Task: estimate the HSE06 on r²SCAN geometries result for an O atom (bonded to 3 In and 1 Zn; 2.45 Å from the defect) at an O vacancy (charge +2; the missing O was bonded to 4 In and 1 Zn; nearest metals Zn at 2.2 Å, In at 2.5 Å, In at 2.6 Å, In at 2.7 Å and In at 2.8 Å) in a-InZnO (In:Zn = 5:1) (remark: such values missed their lab check; a learned potential made the glass; the sign means little, as η is near 1).
Answer: ¹⁷O C_Q 1.47 MHz

Task: estimate the LAK on r²SCAN geometries result for an O atom (bonded to 1 Ga and 2 Zn; 3.14 Å from the defect) at an O vacancy (charge +2; the missing O was bonded to 2 Ga and 2 Zn; nearest metals Ga at 2.5 Å, Zn at 2.6 Å, Zn at 3.0 Å, Ga at 3.1 Å and Zn at 3.1 Å) in a-GaZnO (Ga:Zn = 1:1) (remark: such values missed their lab check; a learned potential made the glass).
Answer: ¹⁷O C_Q 3.72 MHz

Q: What does LAK on r²SCAN geometries give for an O atom (bonded to 2 In and 1 Zn; to 2 In and 2 Zn without the defect; 3.62 Å from the defect) at interstitial H (charge +1; as a hydroxyl; nearest metals Zn at 2.4 Å, Zn at 2.6 Å, In at 2.7 Å, Ga at 3.0 Å and In at 3.0 Å) in amorphous InGaZnO4 quenched at 270 K/ps (remark: such values missed their lab check; a learned potential made the glass; includes a lasting rearrangement of the glass)?
A: The ¹⁷O C_Q is 4.72 MHz.

Task: estimate the DFT (r2SCAN) result for an O atom (bonded to 3 In and 1 Zn; 3.68 Å from the defect) at an O vacancy holding one H (charge +1; as H on metal; the missing O was bonded to 1 In and 3 Zn; nearest metals Zn at 2.0 Å, Zn at 2.1 Å, Zn at 2.4 Å, In at 2.5 Å and In at 3.0 Å) in amorphous indium gallium zinc oxide with an atomic ratio of In:Ga:Zn = 3:1:1 (remark: such values missed their lab check; a learned potential made the glass).
Answer: ¹⁷O C_Q 1.89 MHz and asymmetry parameter η of the electric field gradient tensor 0.62

Q: What does HSE06 on r²SCAN geometries give for an O atom (bonded to 2 In and 1 Ga; 3.28 Å from the defect) at an O vacancy (charge 0; the missing O was bonded to 1 In and 2 Ga; nearest metals In at 1.7 Å, Ga at 1.8 Å, Ga at 2.5 Å, Ga at 3.3 Å and In at 3.4 Å) in a-InGaO (In:Ga = 2:1) (remark: such values missed their lab check; a learned potential made the glass; includes a lasting rearrangement of the glass)?
A: The ¹⁷O C_Q is 6.24 MHz.

Q: What does DFT (r2SCAN) give for an O atom (bonded to 2 In and 2 Zn at 1.92 to 2.61 Å) in amorphous indium gallium zinc oxide with an atomic ratio of In:Ga:Zn = 5:1:3 (quenched structure 3, no defects) (remark: such values missed their lab check; a learned potential made the glass)?
A: The ¹⁷O C_Q is 1.96 MHz and the asymmetry parameter η of the electric field gradient tensor is 0.50.

Q: What does HSE06 on r²SCAN geometries give for an O atom (bonded to 3 In and 1 Ga; 3.02 Å from the defect) at interstitial H (charge +1; as a hydroxyl; nearest metals In at 2.6 Å, Ga at 2.6 Å, In at 2.7 Å, Ga at 2.7 Å and Ga at 3.0 Å) in amorphous indium gallium zinc oxide with an atomic ratio of In:Ga:Zn = 2:2:1 (remark: such values missed their lab check; a learned potential made the glass)?
A: The ¹⁷O C_Q is 2.67 MHz.

Q: What does HSE06 on r²SCAN geometries give for an O atom (bonded to 3 In and 1 Zn; 2.63 Å from the defect) at an O vacancy holding two H (charge +2; as one H on metal and a hydroxyl; the missing O was bonded to 4 In; nearest metals In at 1.9 Å, In at 2.2 Å, In at 2.3 Å, In at 2.3 Å and Zn at 3.5 Å) in a-InZnO (In:Zn = 1:1) (remark: such values missed their lab check; a learned potential made the glass; the sign means little, as η is near 1)?
A: The ¹⁷O C_Q is -1.37 MHz.

Task: estimate the DFT (r2SCAN) result for an O atom (bonded to 2 In and 1 Ga; 2.40 Å from the defect) at interstitial H (charge -1; as H on metal; nearest metals In at 1.8 Å, In at 2.0 Å, Ga at 2.8 Å, In at 3.0 Å and Ga at 3.1 Å) in amorphous In-Ga oxide (In:Ga = 3:1) (remark: such values missed their lab check; a learned potential made the glass; usually not the lowest form at this charge).
Answer: ¹⁷O C_Q -3.51 MHz and asymmetry parameter η of the electric field gradient tensor 0.62

Q: What does LAK on r²SCAN geometries give for an O atom (bonded to 2 In and 2 Ga; 2.90 Å from the defect) at an O vacancy holding one H (charge -1; as H on metal; the missing O was bonded to 2 In and 2 Ga; nearest metals Ga at 1.8 Å, Ga at 2.2 Å, In at 2.3 Å, In at 2.3 Å and Ga at 3.4 Å) in amorphous indium gallium zinc oxide with an atomic ratio of In:Ga:Zn = 4:1:1 (remark: such values missed their lab check; a learned potential made the glass; the structure isn't a minimum in HSE06; it may ionize in a larger cell; metals trap two of the electrons, and in HSE06 such forms are almost never as stable as charge +1)?
A: The ¹⁷O C_Q is -2.23 MHz.

Task: estimate the LAK on r²SCAN geometries result for an O atom (bonded to 2 In, 1 Ga and 1 Zn; 3.39 Å from the defect) at interstitial H (charge +1; as a hydroxyl; nearest metals Zn at 2.5 Å, In at 2.5 Å, In at 2.6 Å, Ga at 2.7 Å and In at 3.1 Å) in amorphous indium gallium zinc oxide with an atomic ratio of In:Ga:Zn = 2:1:1 (remark: such values missed their lab check; a learned potential made the glass).
Answer: ¹⁷O C_Q 3.04 MHz

Q: What does HSE06 on r²SCAN geometries give for an O atom (bonded to 4 Zn; 2.59 Å from the defect) at interstitial H (charge -1; as a hydroxyl; nearest metals Zn at 2.4 Å, Zn at 2.4 Å, Zn at 2.6 Å, Zn at 2.8 Å and Zn at 2.9 Å) in amorphous In-Zn oxide (In:Zn = 1:5) (remark: such values missed their lab check; a learned potential made the glass; it may ionize in a larger cell; metals trap two of the electrons, and in HSE06 such forms are almost never as stable as charge +1; includes a lasting rearrangement of the glass)?
A: The ¹⁷O C_Q is 2.86 MHz.

Task: estimate the LAK on r²SCAN geometries result for an O atom (of a hydroxyl; neighbours In at 2.15 Å (which has 5 O), In at 2.20 Å (6 O), Zn at 2.27 Å (5 O); H at 0.973 Å; 0.97 Å from the defect) at interstitial H (charge +1; as a hydroxyl; nearest metals Zn at 2.3 Å, In at 2.4 Å, In at 2.5 Å, Zn at 2.6 Å and In at 3.0 Å) in amorphous indium gallium zinc oxide with an atomic ratio of In:Ga:Zn = 5:1:6 (remark: such values missed their lab check; a learned potential made the glass).
Answer: ¹⁷O C_Q -5.64 MHz and asymmetry parameter η of the electric field gradient tensor 0.13

Q: What does r²SCAN with semicore states give for an O atom (bonded to 1 In and 3 Zn at 1.97 to 2.07 Å) in a-InZnO (In:Zn = 1:2) (quenched structure 2, no defects) (remark: such values missed their lab check; a learned potential made the glass)?
A: The ¹⁷O C_Q is -1.20 MHz.

Task: estimate the LAK on r²SCAN geometries result for an O atom (bonded to 1 Ga and 3 Zn; 3.57 Å from the defect) at interstitial H (charge -1; as a hydroxyl; nearest metals In at 2.7 Å, In at 2.8 Å, In at 2.8 Å, Ga at 2.9 Å and Zn at 3.3 Å) in amorphous indium gallium zinc oxide with an atomic ratio of In:Ga:Zn = 3:1:2 (remark: such values missed their lab check; a learned potential made the glass; it may ionize in a larger cell; metals trap two of the electrons, and in HSE06 such forms are almost never as stable as charge +1).
Answer: ¹⁷O C_Q -2.33 MHz

Q: What does DFT (r2SCAN) give for an O atom (bonded to 3 In; 3.00 Å from the defect) at interstitial H (charge +1; as a hydroxyl; nearest metals In at 2.6 Å, In at 2.7 Å, Ga at 2.8 Å, In at 2.8 Å and Ga at 2.9 Å) in a-InGaO (In:Ga = 1:1) (remark: such values missed their lab check; a learned potential made the glass)?
A: The ¹⁷O C_Q is 4.24 MHz and the asymmetry parameter η of the electric field gradient tensor is 0.29.